Task: estimate the HSE06 hybrid DFT result for Cd2HgTe3 in P3m1.
Answer: calculated min. direct gap 0.843 eV

Q: What does DFT (PBEsol) give for MoPd4 in R-3m (+1.5% biaxial strain in the (0001) plane, other dimensions held) (remark: without LO-TO splitting)?
A: The highest phonon wavenumber at q = 0 (without LO–TO splitting) is 238 cm⁻¹.

Task: estimate the rev-vdW-DF2 result for KIrSe2 in R3m.
Answer: bulk modulus B_0 60 GPa

Task: estimate the HSE06 hybrid DFT result for lead(II) sulfide (PbS) in P21/m.
Answer: calculated min. direct gap 1.566 eV
As measured, PbS (rocksalt, Fm-3m) has a smallest direct gap of 0.41 eV (300 K).